{"formula": "Cs2TaVN4", "sg": "I-4, no. 82", "xc": "r²SCAN+rVV10", "net magnetic moment [μB/atom]": 0.00}